Computed values

r2SCAN gives SrIrPdGe2 (space group I-4m2) a permittivity at 633 nm (ε1) of -3.0 and a permittivity at 633 nm (ε2) of 13. r2SCAN+U+rVV10 gives tetragonal K3Cu2Br7 (space group No. 139) a permittivity at 633 nm (ε1) of 0.43 and a permittivity at 633 nm (ε2) of 1.1. r2SCAN predicts that tetragonal FePd4Cu4 (space group No. 139) has a permittivity at 633 nm (ε1) of -12 and a permittivity at 633 nm (ε2) of 23. r2SCAN predicts that Sc3RhGa12 (space group P4/mmm) has a permittivity at 633 nm (ε1) of -6.8 and a permittivity at 633 nm (ε2) of 34. r2SCAN gives monoclinic Y4Ni2Ru (space group No. 12) a permittivity at 633 nm (ε1) of 1.9 and a permittivity at 633 nm (ε2) of 18. r2SCAN predicts that orthorhombic Ni3Ir2Ga3 (space group No. 65) has a permittivity at 633 nm (ε1) of -6.6 and a permittivity at 633 nm (ε2) of 24. r2SCAN gives CaZnGe (space group P63/mmc) a permittivity at 633 nm (ε1) of 18 and a permittivity at 633 nm (ε2) of 25. r2SCAN gives monoclinic Mg3Pd7Si4 (space group No. 12) a permittivity at 633 nm (ε1) of -6.4 and a permittivity at 633 nm (ε2) of 19. r2SCAN gives monoclinic ScPd4Sn (space group No. 12) a permittivity at 633 nm (ε1) of -4.6 and a permittivity at 633 nm (ε2) of 18. r2SCAN gives monoclinic Sc2Zr3Ru2 (space group No. 12) a permittivity at 633 nm (ε1) of 0.92 and a permittivity at 633 nm (ε2) of 20. r2SCAN predicts that monoclinic Mg8Ir2In (space group No. 8) has a permittivity at 633 nm (ε1) of -8.4 and a permittivity at 633 nm (ε2) of 18. r2SCAN predicts that tetragonal CrFe6Ge (space group No. 123) has a permittivity at 633 nm (ε1) of -4.7 and a permittivity at 633 nm (ε2) of 38.